Within detailed balance with unit sticking on r2SCAN+rVV10//rev-vdW-DF2, adsorbed CH3NHCHCH2 on Ni(111) (remark: the same calculation in rev-vdW-DF2 missed its lab check on binding energies) is found to have a log10 of the desorption rate constant in s⁻¹ at 200 °C of 0.5, a log10 of the desorption rate constant in s⁻¹ at 300 °C of 3.5 and a log10 of the desorption rate constant in s⁻¹ at 400 °C of 5.6.
Within ωB97M-V//ωB97X-D3(BJ), gaseous TaOF2 (name: difluorooxotantalum) (remark: not checked against measurements) is found to have a first vertical ionization energy of 9.52 eV, an adiabatic ionization energy (AIE) of 9.01 eV, a vertical EA of 1.82 eV, an AEA of 1.84 eV and a vertical photodetachment energy of the anion of 1.93 eV.
Within HSE06 on r2SCAN geometries, an O atom (bonded to 1 In, 1 Ga and 1 Zn; 3.25 Å from the defect) at interstitial H (charge -1; as H on metal; nearest metals Ga at 1.6 Å, Zn at 2.0 Å, Ga at 2.6 Å, Ga at 2.9 Å and Ga at 3.0 Å) in amorphous indium gallium zinc oxide with an atomic ratio of In:Ga:Zn = 1:3:2 (remark: such values missed their lab check; a learned potential made the glass; usually not the lowest form at this charge) is found to have an oxygen-17 quadrupolar coupling C_Q of 5.49 MHz.
polar o-ZrO2 with 6.25% of the cations replaced by Ti ((111) film at +3% biaxial strain, one quasi-random Zr30Ti2O64 cell, single domain, axis 1 the long one and 3 along the polarization as counted from fluorite) was studied in r2SCAN+rVV10 (remark: not checked against measurements; the polar phase is strongly distorted), where its piezoelectric strain coefficient d33,f of a clamped thin film, normal to the film plane equals 5.96 pm/V.
the Si vacancy on Lu-terminated CrB-type LuSi(010) (ideal cut, lowest-energy termination) was studied in RPBE (remark: the same calculation in r2SCAN missed its lab check on pure metals' adatoms; uses lower magnetic states in which it wasn't relaxed; this ideal face wouldn't be stable in equilibrium), where its Em∥, migration barrier in the [001] direction equals 2.42 eV, its total activation energy of diffusion (E_form + E_mig) in the [001] direction, stoichiometric crystal at 300 °C equals 3.86 eV, its energy barrier to migration at right angles to [001] equals 2.60 eV and its total activation energy of diffusion (E_form + E_mig), direction perpendicular to [001], stoichiometric crystal at 300 °C equals 4.04 eV.
The reaction Si-H + HBr → Si-Br + H2 of one molecule with one Si-H bond in a-SiCN:H with 39 at.% H (modeled as Si36N22C28H54) (at one 1.5 Å bond picked for a low transition state, with the attacked Si bonded to 1 H, 2 N and 1 C, and the leaving H to 1 Si, at the transition state) was studied in r2SCAN+rVV10 (remark: the glass is a bond-switching model), where its imaginary vibrational frequency with the remaining glass atoms frozen equals 56 cm^-1, its separation between the Si under attack and the departing H equals 2.40 Å, its internuclear distance r between the attacked silicon and the bromine of the attacking molecule equals 3.58 Å, its r(Br_mol···H_transferred) equals 2.28 Å and its interatomic distance from the departing H to the transferring H equals 0.77 Å.
A P atom (bonded to 3 H, and to Hf of the surface) of intact adsorbed PH3 on monoclinic HfO2(-111) hydroxylated to 2.3 bridged and 2.3 terminal OH groups/nm² (coverage 0.76 per nm²) was studied in r2SCAN ΔSCF on r2SCAN+rVV10 geometries (remark: its lab check passed, but had no case like this), where its phosphorus 2p3/2 ionisation energy referred to the adsorbate-free surface's vacuum level after calibration against a single measured line equals 136.38 eV.
Within RPBE + defect scattering theory, an Ag substitutional on Ru (Ag_Ru) in RuAl in Pm-3m, #221 (remark: not checked against measurements) is found to have a dilute-limit defect resistivity per at.% of 3.62 μΩ cm per at.%.